Calculated properties

formula & system & functional & remark & initial-state ΔBE(O 1s) vs. the O mean in the defect-free film [eV] & O 1s BE shift (initial state only, same atom, defective minus pristine) [eV] \\
\hline
amorphous In2O3 & O atom (bonded to 4 In; 2.96 Å from the defect) at interstitial H (charge +1; as a hydroxyl; nearest metals In at 2.6 Å, In at 2.6 Å, In at 2.6 Å, In at 2.7 Å and In at 2.8 Å) & r²SCAN & not checked against measurements; a learned potential made the glass; without the cell's charged background, about 0.2 eV higher per unit of positive charge; with the core hole its sign may differ & 0.05 & -0.02 \\
amorphous phase of In-Ga-Zn-O with 2:1:1 cation stoichiometry & O atom (bonded to 1 In and 2 Ga; 3.79 Å from the defect) at interstitial H (charge +1; as a hydroxyl; nearest metals Ga at 2.4 Å, Ga at 2.6 Å, Ga at 2.8 Å, In at 3.1 Å and Zn at 3.1 Å) & r²SCAN & not checked against measurements; a learned potential made the glass; without the cell's charged background, about 0.2 eV higher per unit of positive charge; with the core hole its sign may differ & 0.49 & 0.27 \\